Simulation summary

compound, theory, Hirshfeld charge q(Sn) in the first product [e], N–H internuclear separation for the new bond in the second-listed product [Å], N–H Mayer bond order in the second product (new bond), q_Hirshfeld(N) in product 2 [e]
gas-phase reaction between Sn(CH3)4 and NH2 yielding Sn(CH2)(CH3)3 and NH3 by abstraction, ωB97X-D3(BJ), 0.51, 1.01, 1.00, -0.33